Calculated properties

PET-MAD-S 1.6 (machine-learned potential) gives orthorhombic NbW$_2$Mo (Cmm2, no. 35) ((010) in-plane biaxial strain of -3%, no out-of-plane cell relaxation) an energy relative to the unstrained cell of 42.13 meV/atom and a mean in-plane stress, positive in tension of -14.58 GPa.